{"compound": "Ag₃Ba₂CuO₄", "space_group": "C2/m", "method": "r2SCAN", "orientationally averaged effective hole mass (harmonic average) [m_e]": 0.844, "median of the energy distribution of optical transitions [eV]": 5.460, "ΔH_mix relative to BaCu₂O₂ (I41/amd) and BaAg₂O₂ (I41/amd) [meV/atom]": -3.074}
{"compound": "Cd₈O₁₅SeZn₈", "space_group": "R3m", "method": "vdW-DF-cx", "maximum local spin moment [Bohr magnetons]": 0.000}
{"compound": "Ge₂SSe₂Sn", "space_group": "P3m1", "system": "gallium-for-tin substitution (next to 3 S and 3 Se), 25% Ga", "method": "TPSS", "theoretical HOMO-LUMO gap [eV]": 0.000}
{"compound": "ordered Ba₀.₅Sr₀.₅Ga₂O₄", "space_group": "P-31m", "system": "neutral interstitial copper, 42-atom cell", "method": "r2SCAN+SOC", "theoretical largest E_g near the Fermi energy [eV]": 1.971, "theoretical HOMO-LUMO gap [eV]": 0.000}
{"compound": "Mg₅Pt₃", "space_group": "I4/mcm", "method": "HSE06", "theoretical band-gap energy [eV]": 0.00}
{"compound": "MgNiY₂", "space_group": "P4/mmm", "method": "PET-OMat-S (machine-learned potential)", "E_form [eV per atom]": -0.25}
{"compound": "IrMoTaTi", "system": "(110)-oriented film, about 9 Å thick, with Rh for the outermost Ir", "method": "PBEsol", "work function [eV]": 4.64}
{"compound": "Ag₅Cu₂", "space_group": "C2/m", "method": "r2SCAN", "DOS near E_F (about ±0.4 eV) [states/eV per atom]": 0.258}
{"compound": "ordered Sb₂Se₀.₅Te₂.₅", "space_group": "P2/m", "system": "isolated sheet, 1 layer", "method": "MACE-MPA-0+D3(BJ) (machine-learned potential)", "E_form [eV per atom]": -0.08}
{"compound": "GeS₂", "space_group": "Fdd2", "system": "vanadium-for-germanium substitution (site 1 of 2), 1 in 12", "method": "vdW-DF-C09", "cell spin magnetic moment [Bohr magnetons]": 1, "maximum local spin moment [Bohr magnetons]": 0.882}
{"compound": "BiMg₁₄Mn", "space_group": "P-6m2", "system": "neutral antisite manganese on the magnesium sublattice (next to 12 Mg), 32-atom cell", "method": "HSE06", "DOS near E_F (about ±0.4 eV) [states/eV per atom]": 0.391, "spin polarization near the Fermi level [%]": -9.92, "cell spin magnetic moment [Bohr magnetons]": 12.25, "maximum local spin moment [Bohr magnetons]": 4.616}
{"compound": "Ag₂SrTe₂", "space_group": "I4/mmm", "system": "(100) surface plane, 4.2 Å film", "method": "HISS", "remark": "doubtful: it includes the strain energy of another functional's geometry", "surface energy σ [J/m2]": 0.36}